Computed values

| crystal | case | method | remark | passivation reaction energy (negative if exothermic) exchanging atoms with grey As and Si (Fermi level at mid-gap of 4H-SiC) [eV] |
|---|---|---|---|---|
| Si DB (three C back bonds) with the DB atom replaced by As near the interface of SiO2 on the (0001) and (000-1) faces of 4H-SiC | 0.8 Å into the 4H-SiC from interface 1, the Si face, (0001), of 4H-SiC against SiO2 | r²SCAN | one site in one model; not checked against measurements | 0.26 |